Q: What does PBEsol give for CoV (P4/nmm)?
A: The density of states within about 0.2 eV of the Fermi level is 1.180 states/eV per atom, the mean Fermi velocity is 1.803 10⁵ m/s, the spin polarisation near the Fermi level is -51.04 % and the largest spin moment on one atom is 0.920 μB.

Task: estimate the WC result for Mg4CuGa (I422) (at 8 GPa).
Answer: volume 16.9 Å³/atom

Task: estimate the DD-RSH-CAM result for MnBa$_{2}$B$_{2}$O$_{6}$ (C2/m) (ferromagnetic (110) sheets with alternating magnetization).
Answer: largest spin moment on one atom 4.685 μB

Task: estimate the optB86b-vdW result for BaLuP2O8 (P-3m1) (-2% biaxial strain in the (0001) plane).
Answer: calculated band gap 0.00 eV

Q: What does HISS give for FeCo4Pd8 (C2/m) (at 8 GPa)?
A: The magnetic moment is 1.12 μB/atom.

Task: estimate the PBEsol result for Ga$_{4}$Fe$_{2}$Sc (I4/mmm).
Answer: lattice constant a 6.300 Å, lattice constant c 4.971 Å, density 7.332 g/cm³, mean distance to the nearest neighbour 2.533 Å, shortest distance from Fe to its first shell of neighbours 2.486 Å and longest distance from Fe to its first shell of neighbours 2.589 Å

Task: estimate the HSE06 result for Ti$_{2}$PtSe$_{2}$Te$_{4}$ (P$\bar{6}$m2) (at the lattice parameters of PtMo$_{2}$Se$_{2}$Te$_{4}$).
Answer: calculated band gap 0.00 eV

Task: estimate the LDA result for CrCsTe$_{2}$ (R3m) (under an applied pressure of 1 GPa).
Answer: magnetic moment 0.75 μB/atom

Q: What does PET-OMat-S (machine-learned potential) give for PtZr$_{2}$SiGe (I4/m)?
A: The formation energy is -0.93 eV/atom.

Q: What does PBEsol give for Zr$_{2}$HfCu$_{2}$S$_{8}$ (C2/m)?
A: The density is 4.893 g/cm³, the mean distance to the nearest neighbour is 2.408 Å, the lattice constant a is 11.36 Å, the lattice constant b is 7.053 Å, the lattice constant c is 6.358 Å and the β of the conventional cell is 97.16 °.

Task: estimate the revTPSS result for Cr$_{2}$Hf$_{3}$C$_{2}$N$_{3}$ (I4mm).
Answer: magnetic moment 0.53 μB/atom

Task: estimate the PET-OMat-S (machine-learned potential) result for Co$_{13}$Cr$_{3}$ (Amm2).
Answer: shear modulus (Hill average) 107.8 GPa, Young's modulus (Hill average) 258.1 GPa, Poisson's ratio (Hill average) 0.197, longitudinal speed of sound in a polycrystal 5.678 km/s, transverse speed of sound in a polycrystal 3.489 km/s and elastic Debye temperature 518.6 K

Task: estimate the rVV10 result for C$_{2}$H$_{4}$N$_{2}$Se$_{2}$ (P2$_{1}$/c).
Answer: electron effective mass 1.10 m_e

Task: estimate the r²SCAN-L result for Ge$_{3}$Se$_{2}$S (Amm2) (+1.6% biaxial strain parallel to (001), zero out-of-plane strain).
Answer: density of states within about 0.2 eV of the Fermi level 0.061 states/eV per atom

Q: What does PET-OMat-S (machine-learned potential) give for SrCaPBr (R3m)?
A: The formation energy is -1.63 eV/atom.

Q: What does EAM (force field) give for ZrCuAl (Imma)?
A: The bulk modulus is 107 GPa.